Calculated properties

Task: estimate the DFT-LDA result for a 2D form of InAsS$_{3}$.
Answer: CBM depth below vacuum 5.1 eV

Task: estimate the r2SCAN+SOC result for monoclinic CdC$_{4}$N$_{2}$H$_{4}$Cl$_{2}$(100) surface [C2/m] (17.3-Å-thick slab).
Answer: CBM depth below vacuum 4.0 eV

Q: What does DFT (r2SCAN) give for monoclinic TiWO$_{5}$(010) surface [Cm] (7.6-Å-thick slab)?
A: The CBM depth below vacuum is 4.7 eV.

Q: What does vdW-DF3-opt1 give for the (100) surface of CdHg2SeTe2 [Imm2] (11.3 Å film)?
A: The CBM depth below vacuum is 4.8 eV.

Task: estimate the DFT (PBEsol) result for a neutral vacant Se site (3-fold site) in a sheet of Mg$_{2}$Al$_{2}$S$_{2}$Se$_{3}$ (36-site supercell).
Answer: CBM depth below vacuum 4.5 eV

Task: estimate the rMS-RPBEl result for a sheet of As2Te3.
Answer: CBM depth below vacuum 4.2 eV

Q: What does hybrid DFT (HSE06) give for the (100) surface of MgTe [P42/mnm] (11.6 Å film)?
A: The CBM depth below vacuum is 3.3 eV.

Q: What does DFT (r2SCAN) give for tetragonal K$_{2}$MnI$_{5}$(100) surface [I4mm] (12.5-Å-thick slab)?
A: The CBM depth below vacuum is 5.7 eV.